Within LDA, Pb4SrTe5 (R-3m) (-0.8% biaxial strain in the (0001) plane) is found to have a theoretical smallest direct gap of 1.007 eV.
AsS2 (Pa-3) was studied in vdW-DF3-opt2, where its density of states within about 0.4 eV of the Fermi level equals 0.706 states/eV per atom and its energy relative to the P21 structure equals 275.8 meV/atom.
CaSO4 (I41/a) (on the lattice of CaSeO4) was studied in r2SCAN, where its hole mass (harmonic mean over directions) equals 4.963 m_e.
Cd4SnS5 (I4/mmm) was studied in HSE06, where its theoretical band gap equals 0.0 eV.
Within mBEEF, Cs2MnFeC6N6 (Fm-3m) (remark: doubtful: it includes the strain energy of another functional's geometry) is found to have an energy of formation of -0.4 eV per atom.
Within PBEsol, Zn2Sn2SiO8 (C2/m) is found to have a theoretical smallest direct gap of 1.616 eV.
Li9NSe3 (Pm-3m) was studied in PBEsol (remark: without LO-TO splitting), where its top optical phonon equals 546 cm⁻¹.
Within PBEsol, Cd2PCl (R3m) is found to have a bulk modulus of 33 GPa.
Within HSE06, Pd6CoSi7 (P4/mmm) (on the lattice of Ni6CoSi7) is found to have a density of states within about 0.4 eV of the Fermi level of 0.213 states/eV per atom.
Measurements on HfCo2Ga (Heusler) find a saturation moment per atom of 0.15 μB. HfCo2Ga (P42/mmc) was studied in PBEsol, where its net moment equals 0.2 μB per atom.
LaHfP2 (R-3m) was studied in r2SCAN, where its energy of formation equals -1.6 eV per atom.
Mn2GeCl6 (P-31m) was studied in HSE06, where its net moment equals 1.1 μB per atom.